[DFT (PBEsol)] HfPtSe4 [P2/m, No. 10] (remark: doubtful: it includes the strain energy of another functional's geometry): enthalpy of formation = -0.77 eV atom⁻¹
[MACE-MPA-0 (machine-learned potential)] Ag2Al2SeS3 [C2], -1.5% biaxial strain in the (001) plane: elastic strain energy = 2.135 meV/atom, mean in-plane normal stress in the tension-positive convention = -1.010 GPa
[DFT (PBE)] W2S3Se [P3m1], -0.5% biaxial strain in the (0001) plane: calculated minimum vertical band gap = 1.541 eV
[optB88-vdW] Pt2Pd3Ge2Sn3 [P3m1], at 6 GPa: V/N = 20.2 Å^3/atom
[rev-vdW-DF2] CrPC [R-3m]: a = 2.633 Å, c lattice constant = 32.63 Å, volumetric mass density = 4.831 g/cc, nearest-neighbor distance averaged over all atoms = 2.062 Å, minimum first-shell distance around C = 1.581 Å, maximum first-shell C–neighbour separation r_max = 1.581 Å
[rev-vdW-DF2] HfZr2TaSe8 [C2/m], +2.4% shear strain between [001] and [010]: calculated band gap E_g = 0.00 eV
[PET-MAD-S 1.6 (machine-learned potential)] Sr2Ag2AsPb [P-6m2, No. 187]: stiffness matrix element C44 = 24.55 GPa, Poisson's ratio (Voigt–Reuss–Hill average) = 0.277, polycrystalline longitudinal sound velocity = 3.347 km/s, speed of sound (shear waves, polycrystal) = 1.859 km/s, Debye temperature from elastic wave velocities = 203.9 K
[hybrid DFT (HSE06)] lanthanum lutetium oxide [P-3m1, No. 164]: calculated minimum vertical band gap = 5.612 eV; vs observed: LaLuO3 (perovskite, Pnma): optical gap 5.6 eV
[DFT (PBEsol)] SrPbTi2O6 [P4/mmm, No. 123] (remark: doubtful): electron band mass = 0.61 m_e
[WC] LiAuSn [P63/mmc, No. 194]: calculated band gap E_g = 0.00 eV
[vdW-DF-cx] ZnPbO2 [P4mm, No. 99], uniaxial [110] strain of +0.8% (remark: doubtful: it relaxed to a cell whose proportions differ from the given one's by over 8%): V/N = 15.0 Å^3/atom
[B3LYP] wurtzite copper monoiodide: calculated minimum vertical band gap = 2.656 eV; vs observed: CuI (sphalerite, F-43m): band gap 2.95 eV (298 K, direct)